First-principles data

- otherwise hydrogen-covered 4H-SiC(000-1), reaction CH3* → CH3(g) (desorption of a radical) at a surface C atom, C-H at a neighbouring site, 0.98 nm² periodic surface cell: ωB97M-V//r2SCAN+rVV10 (remark: not checked against measurements) desorption energy 4.07 eV
- gas-phase dissociative electron attachment e⁻ + SiMe(OEt) → Si(OEt) + CH3⁻: B2GP-PLYP-D3(BJ)//ωB97X-D3(BJ) (remark: not checked against measurements) thermodynamic threshold energy at 0 K 3.10 eV